Calculated properties

Calculations on La₃WO₆Cl₃ [P6₃/m, No. 176] (at 300 K) with r2SCAN yield a κ-weighted median phonon group velocity for transport along the most conductive direction of 2.0 km s⁻¹ and a κ-weighted median phonon lifetime for transport along the most conductive direction of 6.3 ps. With r2SCAN, we obtain for lithium orthothioborate [Pnma, No. 62] (at 300 K) a phonon frequency below which 50% of the heat is carried for a grain size of 100 nm of 57 cm⁻¹ and a phonon frequency below which 90% of the heat is carried for a grain size of 100 nm of 131 cm⁻¹. Calculations on Mg3HgO4 [Pmn21] (at 600 K) with r2SCAN yield a κ_L of 5.0 W m-1 K-1, a lattice thermal conductivity without isotope scattering of 5.1 W m-1 K-1, a lattice thermal conductivity κ_L for 100 nm grains of 3.7 W m-1 K-1, a lattice thermal diffusivity (D_lat) of 1.7 mm²/s, a constant-volume heat capacity of 2.95 MJ/(m³ K) and an anharmonic phonon linewidth as a percentage of phonon frequency (weighted by heat capacity) of 2.8. With r2SCAN, we obtain for TaW [Fd3̄m, No. 227] (at 300 K) a 3rd-order/2nd-order force ratio in percent for thermal displacements with classical statistics of 8, a 4ph percentage of the scattering rate of heat-carrying modes of 10 and a percentage contribution of tunneling to thermal conductivity of 0.00. With r2SCAN+U, we obtain for Mg₂Mn₂Ta₂O₉ [P3̄c1, No. 165] (at 600 K) an intragranular κ_lat along the a axis (grain size 100 nm) of 2.4 W m-1 K-1, a κ_L ∥ b (within one 100 nm grain) of 2.4 W m-1 K-1 and an intragrain lattice thermal conductivity along c for a grain size of 100 nm of 2.1 W m-1 K-1. Calculations on molybdic oxide [P6₃, No. 173] with r2SCAN yield an elastic constant C11 of 146 GPa, an elastic constant C12 of 39.8 GPa, an elastic constant C13 of 35.0 GPa, an elastic constant C33 of 198 GPa and an elastic constant C44 of 43.8 GPa. Calculations on Mg₇Si₈O₂₂(O₂) [C2/m, No. 12] with r2SCAN yield a total (electronic + ionic) dielectric constant of 6.0. Calculations on conduction electrons in AgGaTeSe [I2₁2₁2₁, No. 24] with HSE06 + SOC yield a maximum power factor per unit relaxation time (PF/τ) for Seebeck magnitudes ≥ 100 μV/K at 900 K of 6.4 ×10¹⁰ W/(m K² s). Calculations on conduction electrons in CsLuW₂O₈ [P2/c, No. 13] with HSE06 + SOC (remark: The electrons are so heavy that they may hop rather than move in bands, which the calculation assumes) yield a maximum power factor per unit relaxation time (PF/τ) at room temperature of 7.9 ×10¹⁰ W/(m K² s), a maximum power factor per unit relaxation time (PF/τ) at 600 K of 11 ×10¹⁰ W/(m K² s) and a maximum power factor per unit relaxation time (PF/τ) at 900 K of 10 ×10¹⁰ W/(m K² s). With r2SCAN+rVV10, we obtain for diyttrium trichloride [C2/m, No. 12] (at 300 K) an intragranular κ_lat along the a axis (grain size 100 nm) of 1.5 W m-1 K-1, a κ_L ∥ b (within one 100 nm grain) of 4.6 W m-1 K-1 and an intragrain lattice thermal conductivity along c for a grain size of 100 nm of 1.8 W m-1 K-1. Calculations on KAg₂PS₄ [I4̄2m, No. 121] with HSE06 yield a clamped-ion dielectric permittivity ε(∞) of 4.97, an optical refractive index of 2.23, a linear birefringence of 0.134, a reflectance in the transparent region below the gap of 0.145 and an electronic polarizability volume of 24.7 Å³ per formula unit. Calculations on strontium magnesium tantalate [P3̄m1, No. 164] with r2SCAN (remark: has imaginary modes; without LO-TO splitting) yield a highest Γ-point phonon frequency of 879 cm⁻¹.